{"compound": "ordered TiVSi₁.₅Ge₀.₅", "space_group": "#6", "system": "uniaxial [100] strain of +2.4%", "method": "MACE-MPA-0 (machine-learned potential)", "energy relative to the unstrained cell [meV/atom]": 6.320, "uniaxial stress, positive in tension [GPa]": 5.768}
{"compound": "NiIrGeSi", "space_group": "#26", "system": "uniaxial [001] strain of +3.6%", "method": "DFT (LDA)", "remark": "doubtful", "energy relative to the unstrained cell [meV/atom]": 9.685}
{"compound": "SiV₂MoO₁₀", "system": "isolated sheet, uniaxially strained in-plane by +3%, normal to a shortest lattice vector, remaining dimensions unchanged", "method": "DFT-PBEsol", "energy relative to the unstrained cell [meV/atom]": 2.562, "uniaxial stress, positive in tension [N/m]": 1.255}
{"compound": "kochkarite (Bi₄PbTe₇)", "space_group": "#164", "system": "ε_biax = +1.5% in the (0001) plane", "method": "GFN1-xTB (tight binding)", "energy relative to the unstrained cell [meV/atom]": 2.094, "mean in-plane stress, positive in tension [GPa]": 0.729}
{"compound": "ordered Cd₀.₅Zn₀.₅O", "space_group": "#156", "system": "ε_biax = +1.5% in the (10-10) plane", "method": "DFT-r2SCAN", "energy relative to the unstrained cell [meV/atom]": 2.927, "mean in-plane stress, positive in tension [GPa]": 2.273}
{"compound": "MgGeN2", "space_group": "P3m1", "system": "-0.8% uniaxial strain along [0001]", "method": "PBE+D3", "energy relative to the unstrained cell [meV/atom]": 0.683, "uniaxial stress, positive in tension [GPa]": -2.091}
{"compound": "In₄AsN₃", "space_group": "#215", "system": "uniaxial [111] strain of +2.25%, laterally clamped", "method": "SCAN", "energy relative to the unstrained cell [meV/atom]": 3.612, "uniaxial stress, positive in tension [GPa]": 3.763}
{"compound": "SiGeN2O", "space_group": "Cc", "system": "-1% uniaxial strain along [100]", "method": "DFT-PBE", "energy relative to the unstrained cell [meV/atom]": 0.914, "uniaxial stress, positive in tension [GPa]": -1.912}